Computed values

According to RPBE, O at the Rh(111)/TiN(111) coincidence interface with N-terminated TiN (1 solute per 1.00 nm², 16:13 surface unit cell match, twist angle 13.9°, TiN strain -0.4% and -0.4%) (remark: not checked against measurements; an idealized interface, with no sites tried inside the TiN) has a segregation energy from interstitial solution in bulk rhodium to the energetically most favourable site (negative if bound) of -1.31 eV.
At the PBEsol level, N solute at the Σ3 (111)[1-10] STGB in fcc Rh (1 solute atom per 0.75 nm²) (remark: the same calculation in r2SCAN missed its lab check) shows a segregation energy from interstitial solution in bulk rhodium to the energetically most favourable site (negative if bound) of -0.01 eV.
At the r2SCAN level, C solute at the Rh(111)∥bcc-Ta(110) CSL interface (site: most stable interstitial, area per solute: 0.75 nm², matched surface cells: 6:5, rotation: 19.5°, Ta strain: -0.4% and -2.4%) (remark: not checked against measurements; an idealized interface, with no sites tried inside the Ta) shows an energy of the segregated solute minus that of the solute on an interstitial site in bulk Rh of -0.96 eV.
According to r2SCAN, O at the Rh(111)/TaN(0001) coincidence interface with N-terminated WC-type TaN (1 solute per 1.00 nm², 16:13 surface unit cell match, twist angle 13.9°, TaN strain 1.5% and 1.5%) (remark: not checked against measurements; an idealized interface, with no sites tried inside the TaN) has a segregation energy from interstitial solution in bulk rhodium to the energetically most favourable site (negative if bound) of -1.25 eV.
According to r2SCAN, hydrogen at the coincidence-lattice interface between Rh(111) and the N-terminated (000-1) face of wurtzite-structure AlN (ground-state interstitial site, one solute per 0.75 nm² of interface, 4:3 surface-cell match, rotation angle 30°, AlN under -0.1% and -0.1% in-plane strain) (remark: not checked against measurements; an idealized interface, with no sites tried inside the AlN) has an energy of the segregated solute minus that of the solute on an interstitial site in bulk Rh of -0.09 eV.